compound; symmetry; system; functional; ionization potential (IP) [eV]
CsRhSe2; R3m; (11-20) surface, 5.8 Å film; SCAN; 3.17
(11-20) rhombohedral Cd2Zn2Se3Te surface; #160; 10.5 Å film; vdW-DF3-opt2; 5.61